Computed values

formula	symmetry	theory	remark	mixing enthalpy with respect to P4/mmm Sc2NiGa and P4/mmm Lu2NiGa [meV atom⁻¹]
GaLuNiSc	I4/mmm, no. 139	DFT-LDA	doubtful: it includes the strain energy of another functional's geometry	12.67
Ga2Lu3Ni2Sc	I4mm, no. 107	BEEF-vdW	doubtful: it includes the strain energy of another functional's geometry	6.827